DFT results

Ti2Cr2C3N (space group R-3m) | HISS | calculated band gap E_g: 0.00 eV
CuPt2SrSi2, slab model of the (10-10) surface, around 11 Å in thickness, indices relative to the ordered structure's axes, outermost Pt exchanged for Pd | HSE12 | calculated band gap E_g: 0.00 eV
TaZn8 (space group I4/mmm) | HISS | calculated band gap E_g: 0.00 eV
Ba4PI5 (space group No. 12) | LDA | calculated band gap E_g: 1.64 eV
(110) AuIrBa2Ge surface (space group No. 129), film 6.5 angstroms in thickness | HSE12s | calculated band gap E_g: 0.00 eV
(010) Mo5V6Ti surface (space group No. 65), film 19.4 angstroms in thickness | HSE | calculated band gap E_g: 0.00 eV
MgIrP (space group P21/c), (010) surface, 10.3 Å film | r²SCAN+SOC | calculated band gap E_g: 0.00 eV
TaZrHfSe6 (space group No. 146), 2D sheet, layer count 1 | HSE06+D3(BJ) | calculated band gap E_g: 0.00 eV
W6V5Ta, slab model of the (001) surface, approximately 13 Å thick, {110} in cubic notation, with titanium replacing the outermost vanadium | HSE | calculated band gap E_g: 0.00 eV
Zr2Co2Sn (space group Cmmm), (110) surface, 3.7 Å film | HSE | calculated band gap E_g: 0.00 eV
(010) Pb4O2SBr2 surface (space group No. 12), film 8.1 angstroms in thickness | GGA-PBEsol | calculated band gap E_g: 1.95 eV
(110) thortveitite-type Co2As2O7 surface, film 9.9 angstroms in thickness | HSE | calculated band gap E_g: 3.80 eV
NiRb4O4 (space group No. 12) | HISS | calculated band gap E_g: 1.78 eV
SnCuScSe2Te (space group No. 63) | r²SCAN (remark: doubtful: the gap is so narrow that the bands may be crossed or inverted) | calculated band gap E_g: 0.08 eV
(11-20) Zn4MgS4Te surface (space group No. 160), film 7.9 angstroms in thickness | r²SCAN | calculated band gap E_g: 2.57 eV
ZnIn8 (space group I4/mmm), (100) surface, 9.9 Å film | LDA | calculated band gap E_g: 0.00 eV
(10-10) BiSrK surface (space group No. 194), film 15.3 angstroms in thickness | WC | calculated band gap E_g: 0.00 eV
Sn2Ru (space group No. 140) | HSE | calculated band gap E_g: 0.00 eV
SiSe (space group No. 36), 2D sheet, layer count 1 | HSE06+D3 (remark: doubtful) | calculated band gap E_g: 0.90 eV
SnNbHf2S8 (space group No. 10), 2D sheet, layer count 1 | rev-vdW-DF2 | calculated band gap E_g: 0.00 eV
(10-10) Co4MoNb surface (space group No. 164), film 12.1 angstroms in thickness | HSEsol | calculated band gap E_g: 0.00 eV
AlZn2CaSi (space group No. 119) | HSE | calculated band gap E_g: 0.00 eV
PbCo11Si4 (space group No. 221) | GGA-PBEsol | calculated band gap E_g: 0.00 eV
Pt3ZnMgSi (space group No. 160) | GGA-PBEsol | calculated band gap E_g: 0.00 eV